{"compound": "HfTiSi2", "space_group": "Pmn21", "system": "(100) surface, 3.7 Å film", "method": "PBEsol", "electronic density of states near the Fermi level (within about 0.2 eV) [states/eV per atom]": 0.726}
{"compound": "Mo₃ReS₈", "space_group": "No. 25", "method": "LDA", "electronic density of states near the Fermi level (within about 0.4 eV) [states/eV per atom]": 0.242}
{"compound": "WMo₃S₈", "space_group": "No. 25", "method": "HSE06@PBE", "calculated largest spacing between adjacent energy levels near the Fermi level [eV]": 1.294, "calculated energy separation between the highest filled and lowest empty states [eV]": 1.294}
{"compound": "c-Si(110)", "system": "H-passivated thin film, t = 7.7 Å", "method": "revTPSS", "remark": "doubtful: it includes the strain energy of another functional's geometry", "surface energy γ relative to the bulk crystal and gas-phase H₂ [J/m²]": 0.089}
{"compound": "Ti₂NbVO₈", "space_group": "No. 1", "system": "neutral O vacancy (Vac_O) (next to 2 Nb and 1 Ti), relative to the pure elements, supercell of 36 atoms", "method": "r²SCAN", "remark": "doubtful: it includes the strain energy of another functional's geometry", "formation energy E_f [eV]": 5.24}
{"compound": "ZnGeN₂(112̄0)", "space_group": "No. 156", "system": "8.0 Å thick film", "method": "PBEsol", "electron affinity (EA) [eV]": 5.22}
{"compound": "CoNi₂O₃", "space_group": "No. 164", "method": "PBEsol", "electronic density of states near the Fermi level (within about 0.4 eV) [states/eV per atom]": 1.068, "DOS spin polarization near EF [%]": -40.27, "largest single-site spin moment (m_max) [μB]": 2.237}
{"compound": "Pb₂SSe(112̄0)", "space_group": "No. 166", "system": "4.2 Å thick film", "method": "LAK", "remark": "doubtful: it includes the strain energy of another functional's geometry", "surface energy per unit area [J/m²]": 0.18}
{"compound": "Ti₈C₅", "space_group": "No. 166", "system": "substitutional B impurity at the C site (BC) (site 3 of 3), 1/10 substitution", "method": "PBEsol", "substitutional energy [eV]": 1.30}
{"compound": "Ba₂LaNbO₆", "space_group": "No. 12", "system": "substitutional F impurity at the O site (FO) (3-fold site), 1/18 substitution", "method": "PBE", "substitutional energy [eV]": 0.18}
{"compound": "face-centered cubic Ti", "method": "PBE", "electronic density of states near the Fermi level (within about 0.2 eV) [states/eV per atom]": 1.643, "average electron speed at the Fermi level [10⁵ m/s]": 3.548}
{"compound": "MoReS₄", "space_group": "No. 8", "system": "free-standing 2D crystal, layer count 1", "method": "MS2", "work function φ [eV]": 4.64}